ScInN2 (#115)
functional: PET-MAD-S 1.6 (machine-learned potential)
energy relative to the composition-weighted average of ScN and InN in their F-43m forms: 7.543 meV/atom

Ge3Si3N8 (R-3m), neutral N vacancy (next to 3 Ge and 1 Si), 28-atom cell
functional: DFT (PBE)
average outward displacement of the defect's nearest neighbors: 0.004 Å
maximum host-atom displacement Δr_max: 0.030 Å

InGa2Al3N6 (P3m1), Sn substituting for Ga (site 2 of 2), 1 in 6
functional: DFT-LDA
remark: doubtful: it includes the strain energy of another functional's geometry
substitution energy: 2.96 eV

potassium tetrachloroplatinate (#123), Sb replacing Pt, on 1 of 4 sublattice sites
functional: r2SCAN meta-GGA
calculated largest spacing between adjacent energy levels near the Fermi level: 1.212 eV
calculated highest occupied to lowest unoccupied eigenvalue gap: 1.212 eV

SnSi2Ge3 (100) surface (#31), d_slab = 8.1 Å, hydrogen termination
functional: r2SCAN meta-GGA
CBM depth below vacuum: 3.31 eV

magnesium metasilicate (100) surface (#12), 20.7 Å thick
functional: WC
CBM depth below vacuum: 3.36 eV

ScAgP2S6 (P-31c), sheet, 2 layers
functional: PBE+D3(BJ)
ionization potential (IP): 6.11 eV

CSi3 (11-20) surface (#160), 8.3 Å thick
functional: Tersoff (force field)
specific surface energy: 0.89 J/m^2

CoNiSi2 (110) surface (#25), 6.6 Å thick
functional: DFT (PBE)
E_vac − EF: 4.82 eV

Hf4S4TeSe3, sheet
functional: DFT (PBE)
remark: doubtful: it includes the strain energy of another functional's geometry
mixing energy relative to isostructural HfSSe and HfSTe sheets: -0.767 meV/atom

Ba2SrTi3O9 (#99), neutral Ti-site vacancy (site 1 of 3), cell size N_atoms = 30
functional: DFT (PBEsol)
average outward displacement of the defect's nearest neighbors: 0.101 Å
maximum host-atom displacement Δr_max: 0.143 Å

Mg2CdZnO4 (#123), neutral Mg antisite on the Cd site, 32-atom supercell, referenced to the pure elements
functional: PBE+D4
formation energy E_f: -4.56 eV